First-principles data

NiAl2 (Fm-3m, cubic), on the lattice of NiSi2 | PET-OMat-S (machine-learned potential) | lowest optical phonon at the zone centre (negative if imaginary): 335.9 cm⁻¹
Au6InAl (P4/mmm) | r²SCAN | lowest optical phonon at the zone centre (negative if imaginary): 35.39 cm⁻¹
Be2Ge2P3Sb (C2, monoclinic) | PET-MAD-S 1.6 (machine-learned potential) | lowest optical phonon at the zone centre (negative if imaginary): 111.3 cm⁻¹
Ag2Co2PtAl5 (C2/m) | PET-OMat-S (machine-learned potential) | lowest optical phonon at the zone centre (negative if imaginary): 56.34 cm⁻¹
Pb2P2O7 (lead diphosphate) (C2/m, monoclinic) | MACE-MPA-0 (machine-learned potential) | lowest optical phonon at the zone centre (negative if imaginary): 30.00 cm⁻¹
ordered Cd0.5Zn0.5Te (R3m, rhombohedral), -3% biaxial strain in the (0001) plane, other dimensions held | PET-OMat-S (machine-learned potential) | lowest optical phonon at the zone centre (negative if imaginary): 30.30 cm⁻¹
Ni2CuIn2 (P3m1, trigonal) | PET-OMat-S (machine-learned potential) | lowest optical phonon at the zone centre (negative if imaginary): 75.71 cm⁻¹
Ce2CoGe (P21/m) | MACE-MPA-0 (machine-learned potential) | lowest optical phonon at the zone centre (negative if imaginary): 48.50 cm⁻¹
MoZn2 (Cmcm, orthorhombic) | PET-OMat-S (machine-learned potential) | lowest optical phonon at the zone centre (negative if imaginary): 115.0 cm⁻¹
La2Pt3ZnSb4 (P-4m2, tetragonal) | MACE-MPA-0 (machine-learned potential) | lowest optical phonon at the zone centre (negative if imaginary): -58.25 cm⁻¹
MgSnN2 (magnesium tin nitride) (R-3m, rhombohedral) | HSE | lowest optical phonon at the zone centre (negative if imaginary): 192.2 cm⁻¹
La4PdPtAl2 (Pmm2, orthorhombic) | PET-OMat-S (machine-learned potential) | lowest optical phonon at the zone centre (negative if imaginary): 27.14 cm⁻¹
FeGa2 (P4/mmm, tetragonal) | GGA-PBEsol (remark: not the ground state; doubtful) | lowest optical phonon at the zone centre (negative if imaginary): 130.0 cm⁻¹
Mn2Fe3Pt2Co (Pmm2, orthorhombic) | SevenNet-l3i5 (machine-learned potential) | lowest optical phonon at the zone centre (negative if imaginary): -81.16 cm⁻¹
Hg3Cd5S7Se (P3m1, trigonal) | PET-MAD-S 1.6 (machine-learned potential) | lowest optical phonon at the zone centre (negative if imaginary): 14.88 cm⁻¹
Fe4Ag3Pt2 (Imm2, orthorhombic) | PET-OMat-S (machine-learned potential) | lowest optical phonon at the zone centre (negative if imaginary): 46.24 cm⁻¹
BaLi2Ga (R-3m) | PET-OMAD-S (machine-learned potential) | lowest optical phonon at the zone centre (negative if imaginary): 57.97 cm⁻¹
C3H3N3S3 (P-1, triclinic), at 1 GPa | HSE06+D3(BJ) | lowest optical phonon at the zone centre (negative if imaginary): 22.28 cm⁻¹
Ba2Mo2PO5 (P4/mmm, tetragonal) | GGA-PBEsol | lowest optical phonon at the zone centre (negative if imaginary): -43.59 cm⁻¹
Rb5AuO2Se (P4/mmm, tetragonal) | MACE-MPA-0 (machine-learned potential) | lowest optical phonon at the zone centre (negative if imaginary): 36.71 cm⁻¹
LaPdCuCd (R3m, rhombohedral) | GGA-PBEsol | lowest optical phonon at the zone centre (negative if imaginary): 72.08 cm⁻¹
ZnAl2C (R-3m) | MACE-MPA-0 (machine-learned potential) | lowest optical phonon at the zone centre (negative if imaginary): 52.85 cm⁻¹
CrTa4ZrB6 (P2/m) | MACE-MPA-0 (machine-learned potential) | lowest optical phonon at the zone centre (negative if imaginary): 125.6 cm⁻¹
Co2Ni3Al4 (Pmmm) | PET-OMat-S (machine-learned potential) | lowest optical phonon at the zone centre (negative if imaginary): -108.1 cm⁻¹